DFT results

Formula & Space group & Case & Theory & Result \\
\hline
monoclinic Sc$_{6}$SiAs$_{2}$Te$_{3}$ & C2/m & - & DFT (r2SCAN) & mean Sc Bader volume 11.8 Å3; mean Si Bader volume 31.6 Å3; mean As Bader volume 31.3 Å3; mean Te Bader volume 36.9 Å3 \\
LiBaB9O15 & R3c & - & r2SCAN + SOC & spin-orbit-induced spin splitting in the valence band 0.00 meV; spin-splitting energy ΔE (CB) 0.00 meV \\
orthorhombic PuRhSc$_{2}$O$_{8}$ & Cmmm & - & r2SCAN+U & magnetic moment 0.0 Bohr magnetons per atom \\
monoclinic ThS$_{3}$ & P2$_{1}$/m & - & r2SCAN+rVV10 & in-plane conduction-band effective mass 0.62 m_0; electron density-of-states effective mass 2.0 m_0; electron effective density of states (Nc) at 300 K 6.9e+19 per cm³; spacing of the two lowest CBs 0.21 eV; effective mass of holes 1.6 m_0; in-plane hole effective mass 1.1 m_0 \\
cubic GaPdSi & F$\bar{4}$3m & - & DFT (r2SCAN) & calculated band gap E$_{g}$ 0.0 eV \\
monoclinic InCo$_{4}$O$_{8}$ & C2/m & - & r2SCAN+U & electron effective mass m* 8.20 m_0 \\
Hf3FeC & Cmcm & - & DFT (r2SCAN) & E$_{form}$ -0.4 eV atom⁻¹ \\
monoclinic MnPuO$_{6}$H$_{2}$ & Cm & - & DFT (r2SCAN) & O–H nearest-neighbor distance 1.01 angstrom; Mn–O nearest-neighbor distance 1.82 angstrom; Pu–O nearest-neighbor distance 1.90 angstrom \\
C3H9ClN4O7 & P-1 & - & r2SCAN+rVV10 & H–O nearest-neighbor distance 0.97 angstrom; H–N nearest-neighbor distance 1.03 angstrom; C–H nearest-neighbor distance 1.09 angstrom; O–N nearest-neighbor distance 1.21 angstrom; minimum C–C interatomic distance 1.50 angstrom; H–Cl nearest-neighbor distance 2.13 angstrom \\
tetragonal K$_{4}$SiSe$_{4}$ & P4$_{2}$/nmc & - & r2SCAN+rVV10 & splitting of the top two valence bands 0.00 eV \\
cubic SnMn$_{3}$ & Pm$\bar{3}$n & - & DFT (r2SCAN) & imaginary part of the dielectric constant due to interband transitions at 0.5 eV 50; imaginary part of the dielectric constant due to interband transitions at 0.75 eV 44; imaginary part of the dielectric constant due to interband transitions at 1 eV 35; imaginary part of the dielectric constant due to interband transitions at 1.25 eV 32; imaginary part of the dielectric constant due to interband transitions at 1.5 eV 26; imaginary part of the dielectric constant due to interband transitions at 2 eV 18 \\
orthorhombic Rh$_{5}$Hf$_{2}$P & Pbam & - & DFT (r2SCAN) & imaginary part of the dielectric constant due to interband transitions at 3 eV 18; imaginary part of the dielectric constant due to interband transitions at 5 eV 16 \\
monoclinic NbSe$_{2}$S & P2$_{1}$/m & - & hybrid DFT (HSE06) & calculated band gap E$_{g}$ 0.0 eV \\
orthorhombic Zn$_{2}$O$_{3}$H$_{3}$Cl & Pnma & - & DFT (r2SCAN) & E$_{form}$ -1.3 eV atom⁻¹ \\
MnAl2(PO4)2(OH)2·8H2O & P-1 & - & r2SCAN+U & bulk modulus B 59 GPa \\
KBiCd2F8 & Pmmm & - & DFT (r2SCAN) & number of electrons in occupied 3p states per K atom 6.0; occupied K 3p band centre relative to the VBM -9.20 eV; number of electrons in occupied 6s states per Bi atom 1.9; occupied Bi 6s band centre relative to the VBM -7.14 eV; number of electrons in occupied 6p states per Bi atom 0.9; occupied Bi 6p band centre relative to the VBM -3.84 eV \\
tetragonal GaNi$_{2}$Hf$_{2}$Sb & I$\bar{4}$2d & - & hybrid DFT (HSE06) & calculated band gap E$_{g}$ 0.6 eV \\
orthorhombic ReHoB$_{4}$ & Pbam & - & DFT (r2SCAN) & elastic constant C$_{11}$ 525 GPa; elastic constant C$_{12}$ 109 GPa; elastic constant C$_{13}$ 109 GPa; elastic constant C$_{22}$ 525 GPa; elastic constant C$_{23}$ 115 GPa; elastic constant C$_{33}$ 483 GPa \\
monoclinic ReRbCsS$_{4}$ & P2$_{1}$/m & - & r2SCAN+rVV10 & μ$_{0M}$ 0.054 T; spin polarization P at the Fermi energy 100 % \\
monoclinic Sr$_{2}$CN$_{2}$ICl & Cm & - & DFT (r2SCAN) & average volume per atom 25 Å^3/atom \\
monoclinic RaTiP$_{2}$O$_{8}$ & C2/m & - & DFT (r2SCAN) & splitting of the top two valence bands 0.10 eV \\
cubic Cr$_{4}$WSc & F$\bar{4}$3m & - & DFT (r2SCAN) & imaginary part of the dielectric constant due to interband transitions at 3 eV 22; imaginary part of the dielectric constant due to interband transitions at 5 eV 9.5 \\
monoclinic H$_{3}$PO$_{4}$ & P2$_{1}$/c & - & r2SCAN+rVV10 & elastic constant C$_{11}$ 30.0 GPa; elastic constant C$_{12}$ 9.2 GPa; elastic constant C$_{13}$ 14.5 GPa; elastic constant C$_{22}$ 69.1 GPa; elastic constant C$_{23}$ 9.0 GPa; elastic constant C$_{33}$ 32.3 GPa \\
monoclinic RhSc$_{3}$C$_{4}$ & C2/m & - & DFT (r2SCAN) & elastic constant C$_{44}$ 124 GPa; elastic constant C$_{55}$ 123 GPa; elastic constant C$_{66}$ 127 GPa; elastic constant C$_{15}$ -22.0 GPa; elastic constant C$_{25}$ -19.1 GPa; elastic constant C$_{35}$ -24.6 GPa \\
orthorhombic NpPaCd$_{2}$O$_{8}$ & Cmmm & - & DFT (r2SCAN) & electronic band gap at the r2SCAN level without SOC 0.97 eV \\
rhombohedral Al$_{4}$Pd$_{2}$IrSr & R$\bar{3}$m & recoil-free γ-ray resonance absorption by iridium-193 & DFT (r2SCAN) & Ir isomer shift relative to Ir metal 0.17 mm/s \\
monoclinic PtNa$_{3}$O$_{4}$ & P2/c & - & DFT (r2SCAN) & mean Na Bader volume 7.8 Å3; mean Pt Bader volume 12.4 Å3; mean O Bader volume 14.3 Å3 \\
tetragonal Ga$_{2}$Pt$_{2}$Na & P4/mbm & - & DFT (r2SCAN) & calculated E$_{gap}$ with SO coupling 0.00 eV \\
orthorhombic MnNbTi & Imma & - & DFT (r2SCAN) & N(E$_{F}$) 0.61 per eV per atom \\
KP4N7 & Pnma & - & DFT (r2SCAN) & electron effective mass m* 0.87 m_0 \\
tetragonal AgSc$_{2}$La & P4mm & - & DFT (r2SCAN) & N(E$_{F}$) 0.72 per eV per atom \\
rhombohedral MnV$_{3}$ & R$\bar{3}$m & - & DFT (r2SCAN) & number of electrons in occupied 3d states per V atom 4.0; E$_{F}$-referenced center of mass of the occupied V 3d partial DOS -1.78 eV; number of electrons in occupied 3d states per Mn atom 5.8; E$_{F}$-referenced center of mass of the occupied Mn 3d partial DOS -2.47 eV \\